Within HSE06 hybrid DFT, orthorhombic K2SiAsP [Ima2] is found to have a calculated band gap E_g of 1.8 eV.
A V_Ge[0] center in tetragonal Mn2YbGe2 [I4/mmm] (periodic cell with 25 atoms) was studied in AM05 (remark: 4f moments left out), where its DOS near E_F (about ±0.4 eV) equals 0.695 states/eV per atom, its degree of spin polarisation around E_F equals -22.23 %, its cell spin magnetic moment equals 22.13 μ_B and its largest local magnetic moment (spin contribution) equals 2.586 μ_B.
Within r2SCAN meta-GGA, an Au_Zn center in tetragonal Zn4NiRh2 [I4/mmm] (substituted fraction x = 1/16) is found to have an energy of substitution of 1.1 eV.
Within DFT (PBEsol), a Pb_V center in A15 IrV3 (substituted fraction x = 1/24) is found to have a DOS near E_F (about ±0.4 eV) of 0.834 states/eV per atom.
Within HISS, orthorhombic AgBaSi(100) [Immm] (slab thickness = 4.5 Å) (remark: doubtful: it includes the strain energy of another functional's geometry) is found to have a surface energy per unit area of 0.7 J/m².
Within HSE06 hybrid DFT, orthorhombic Bi2SnBa2(001) [Immm] (slab thickness = 10.2 Å) is found to have a work function of 1.4 eV.
triclinic InCu3Ag(001) [P-1] (slab thickness = 6.1 Å) was studied in DFT (PBEsol), where its work function equals 4.2 eV.
Sb2OSTe [C2/m] was studied in rev-vdW-DF2, where its bulk modulus equals 27 GPa.
Within DFT (PBEsol), Zr3Ti3CoSe2 [P-62m] is found to have a bulk modulus of 145 GPa.
monoclinic Zn4Rh4MgLi3 [Cm] was studied in HSE12+SOC, where its DOS near E_F (about ±0.4 eV) equals 0.247 states/eV per atom.
Within SOGGA, a P_S center in trigonal Bi2La3S [P-3m1] (substituted fraction x = 1/4) (remark: doubtful: it includes the strain energy of another functional's geometry) is found to have an energy of substitution of 1.1 eV.
A Sc_Sr center (4-fold site) in monoclinic CaSr9Si6 [C2/m] (substituted fraction x = 1/18) was studied in vdW-DF (remark: doubtful: it includes the strain energy of another functional's geometry), where its energy of substitution equals 0.2 eV.
tetragonal Pt5Fe4(110) [I4/mmm] (slab thickness = 5.7 Å) was studied in r2SCAN meta-GGA, where its surface energy per unit area equals 2.3 J/m².
Within HSE06 hybrid DFT, CaSnS2 [P4/mmm] is found to have a cell volume per atom of 24 Å³/atom.
Within MACE-MPA-0 (machine-learned potential), tetragonal Ag8Sb(100) [I4/mmm] (slab thickness = 8.7 Å) is found to have a surface energy per unit area of 0.8 J/m².
Within DFT-LDA, the (110) surface of TiVRhGa [F-43m] (10.8 Å film) is found to have a net magnetic moment μ of 0.6 μ_B/atom.
Within r2SCAN meta-GGA, a P_Se center in rhombohedral BiKSeTe [R3m] (substituted fraction x = 1/7) is found to have a cell spin magnetic moment of 0.950 μ_B and a largest local magnetic moment (spin contribution) of 0.238 μ_B.
Within HSE03+SOC, the (010) surface of Cs2NaVO4 [P21/m] (12.3 Å film) is found to have an ionization potential (IP) of 5.9 eV.
A free-standing 2D crystal of monoclinic InSbS [C2/m] (4L) was studied in optB86b-vdW, where its electron affinity χ equals 4.2 eV.
tetragonal CoRhSrSi2 [I-4m2] was studied in BLYP (remark: doubtful: it includes the strain energy of another functional's geometry), where its E_form equals -0.6 eV atom⁻¹.
Within HSE06 hybrid DFT, a N_O center (next to 4 Eu) in pyrochlore europium hafnate (substituted fraction x = 1/28) is found to have a cell spin magnetic moment of 47 μ_B and a largest local magnetic moment (spin contribution) of 5.974 μ_B.
Within DFT-LDA, a free-standing 2D crystal of trigonal GaInSTe [P-3m1] (2L) is found to have an ionization potential (IP) of 4.8 eV.
Within r²SCAN+D3(BJ), the (101) surface of V2RhPd2 [I4/mmm] (8.0 Å film) (remark: doubtful) is found to have a calculated band gap E_g of 0.0 eV.
K5AuP2 [R-3m] was studied in HISS+SOC, where its calculated minimum direct band gap equals 2.192 eV.
A neutral Cd vacancy (site 1 of 2) in Cd3S2Se [Immm] (30-atom cell) was studied in HSE06 hybrid DFT, where its calculated largest gap near E_F equals 1.013 eV and its calculated HOMO-LUMO energy gap ΔE_HL equals 0.000 eV.
A Sn_Hf center (site 1 of 2) in monoclinic Hf4CaSr3O12 [Pm] (substituted fraction x = 1/8) was studied in HSE06 hybrid DFT, where its unit-cell parameter a equals 5.710 Å, its cell parameter along the b axis equals 8.112 Å, its lattice constant c equals 5.775 Å, its mean dopant-site bond length (CN = 6) equals 2.069 Å and its ΔV/V (per-atom volumes) equals -0.406 %.
triclinic RuVO3(010) [P-1] (slab thickness = 8.5 Å) was studied in DFT (PBEsol) (remark: doubtful), where its surface energy per unit area equals 1.4 J/m².
monoclinic Sn4AsSeS2 [P2/m] was studied in r²SCAN+rVV10, where its DOS near E_F (about ±0.4 eV) equals 0.338 states/eV per atom.
Within r2SCAN meta-GGA, trigonal Co4Fe3Ge2(0001) [P-3m1] (slab thickness = 22.1 Å) is found to have a work function of 4.0 eV.
Within SevenNet-0 (machine-learned potential), the (11-20) surface of IrCo [P-6m2] (4.0 Å film) is found to have a surface energy per unit area of 2.6 J/m².
A Cd_Al center in A15 triniobium aluminide (Cd doping level: 25%) was studied in HSE12s, where its DOS near E_F (about ±0.4 eV) equals 1.007 states/eV per atom.
A vanadium atom occupying a titanium lattice site in L12 Ir3Ti [Pm-3m] (substituted fraction x = 1/8) was studied in MS-PBEl (remark: doubtful: it includes the strain energy of another functional's geometry), where its energy of substitution equals 0.8 eV.